With r2SCAN+rVV10//rev-vdW-DF2, we obtain for solid Lu(C15H26NSi)(C4H14NSi2)2 (C15H26NSi has SMILES Cc1c(C)c(C)[c-]([Si](C)(C)N2CCCC2)c1C, C4H14NSi2 has SMILES C[SiH](C)[N-][SiH](C)C) (molecular crystal, space group P21/c, 4 formula units per primitive cell) (remark: the same calculation in rev-vdW-DF2 missed its lab check on differences between like compounds) a static sublimation energy (no vibrations) of 168.6 kJ/mol and a sublimation enthalpy at 298 K (estimated as the static energy minus 2RT) of 163.7 kJ/mol.

Calculations on solid Ru(C20H28) (C20H28 has SMILES CC(C)(C)C([c-]1cccc1)C([c-]1cccc1)C(C)(C)C) (molecular crystal, space group Pbca, 8 formula units per primitive cell) with PBE0-D4//rev-vdW-DF2 (remark: the same calculation in rev-vdW-DF2 missed its lab check on differences between like compounds) yield a static sublimation energy (no vibrations) of 106.8 kJ/mol, a sublimation enthalpy at 298 K (estimated as the static energy minus 2RT) of 101.9 kJ/mol and a D4 dispersion part of the static sublimation energy of 119.6 kJ/mol.

Calculations on solid Ga(C9H15O2)3 (C9H15O2 has SMILES CCCCC(C(C)=O)=C(C)[O-]) (molecular crystal, space group P-1, 2 formula units per primitive cell, hypothetical packing copied from the Co analogue) with r2SCAN+rVV10//rev-vdW-DF2 (remark: the same calculation in rev-vdW-DF2 missed its lab check on differences between like compounds) yield a static sublimation energy (no vibrations) of 205.2 kJ/mol and a sublimation enthalpy at 298 K (estimated as the static energy minus 2RT) of 200.3 kJ/mol.

With r2SCAN-D4//rev-vdW-DF2, we obtain for the sublimation Os2(C5H4Me)2(CO)4(s) → Os2(C5H4Me)2(CO)4(g) (molecular solid in P21/c, primitive cell of 2 formula units, assumed to pack like the corresponding ruthenium compound) (remark: the same calculation in rev-vdW-DF2 missed its lab check on differences between like compounds) a static sublimation energy (no vibrations) of 134.6 kJ/mol, a sublimation enthalpy at 298 K of 129.7 kJ/mol and a D4 dispersion part of the static sublimation energy of 75.0 kJ/mol.